Calculated properties

* monoclinic ZnCdMgSe3 (Cm, no. 8), Cu_Zn, on 1 of 6 sublattice sites: r2SCAN+rVV10 cell spin magnetic moment 1 Bohr magnetons, maximum atom-resolved spin moment 0.387 Bohr magnetons
* double perovskite RuLa2LiO6, La_Ru⁰, 40-atom supercell: r2SCAN+rVV10 (remark: not the ground state) cell spin magnetic moment 7 Bohr magnetons, maximum atom-resolved spin moment 1.586 Bohr magnetons